Computed values

harmonic transition-state theory on r²SCAN+rVV10//rev-vdW-DF2 gives ring cleavage of surface-bound cyclo[C(CH2CH3)(O)CHCCCH] to give the open-chain species CH3CH2C(O)CHCCCH* on Ir(100) (remark: the same calculation in rev-vdW-DF2 missed its lab check on barriers) a log₁₀ of the forward rate constant k_f (s⁻¹) at 200 °C of 2.9, a log₁₀ of the forward rate constant k_f (s⁻¹) at 300 °C of 4.8, a log₁₀ of the forward rate constant k_f (s⁻¹) at 400 °C of 6.1 and a log10 of the reverse rate coefficient in s⁻¹ at 300 °C of -1.2.
harmonic transition-state theory on r²SCAN+rVV10//rev-vdW-DF2 predicts that cleavage of hydrogen from surface-bound CH2CH, with CH2C and H both staying adsorbed, on NiAl(100) terminated by aluminum (remark: the same calculation in rev-vdW-DF2 missed its lab check on barriers) has a log₁₀ of the forward rate constant k_f (s⁻¹) at 200 °C of -1.2, a log₁₀ of the forward rate constant k_f (s⁻¹) at 300 °C of 1.4, a log₁₀ of the forward rate constant k_f (s⁻¹) at 400 °C of 3.2 and a log10 of the reverse rate coefficient in s⁻¹ per surface site at 300 °C, for unit coverages of the reacting species of 2.3.